Crystal  Case  Theory  Remark  log10 k_fwd (k_fwd in s⁻¹, adsorbed reactant) at 250 °C
clean (110) surface of tungsten  reaction [C2H3O2]* + Hf(MeCp)2Me(OMe) → Me* + [C2H3O2]Hf(MeCp)2(OMe)* (Hf(MeCp)2Me(OMe) = methoxo(methyl)bis(methylcyclopentadienyl)hafnium) at a full inhibitor layer of acetic acid (bound by AcOH → C2H3O2* + ½ H2; 7.4 per nm²), in-plane cell area 1.48 nm², pressure of the gas 10 Pa  transition-state theory on optB88-vdW//r²SCAN+rVV10  not checked against measurements; from a constrained structure, not a true saddle; its electronic state is in doubt; with estimated vibrations  -54.9